{"compound": "bare Cu(100) surface", "system": "surface Cu atom (bonded to H and 8 Cu, and to Si of the adsorbate; 0.1 Å above the adsorbate-free surface's top heavy atom; one of 3 alike) beside reacted trisilylamine (split into H8NSi3 (on Cu) and H (on Cu)), at a coverage of 0.99/nm²", "method": "PBEsol ΔSCF on r²SCAN+rVV10 geometries", "remark": "its lab check passed, but had no case like this; other products may be lower", "Cu 2p3/2 core-level binding energy (CLBE, Fermi-level reference, aligned to one measured peak) [eV]": 933.01, "ΔBE(Cu 2p3/2) vs. the substrate peak [eV]": 0.20}